compound & symmetry & theory & remark & result \\
\hline
CdAlSbTe & Pca21, orthorhombic & DD-RSH-CAM with spin-orbit coupling & - & calculated band gap 1.86 eV \\
SrPd & Cmcm, orthorhombic & phonons alone in r²SCAN, at 300 K & - & mean free path of electrons at 300 K in r2SCAN, with any correction for spin-orbit coupling 30.2 nm; phonon-limited resistivity at 300 K in r2SCAN, with any correction for spin-orbit coupling 26.97 μΩ cm \\
RbNdTe4 & P4/nbm, tetragonal & HSE06 & 4f levels left out & calculated least direct gap 1.61 eV \\
Ti4WIr3 & I4/mmm, tetragonal & Eliashberg theory (on r²SCAN's linear response, with PBEsol's spin-orbit correction) & - & Sommerfeld coefficient γ in r2SCAN, with any correction for spin-orbit coupling 16.00 mJ/(mol K²); superconducting temperature by anisotropic Eliashberg theory in r2SCAN, with any correction for spin-orbit coupling 1.0 K; electron-phonon coupling λ 0.48; superconducting temperature by isotropic Eliashberg theory in r2SCAN, with any correction for spin-orbit coupling 0.8 K; London penetration depth without defects in r2SCAN, with any correction for spin-orbit coupling 68 nm; coherence length without defects in r2SCAN, with any correction for spin-orbit coupling 422 nm \\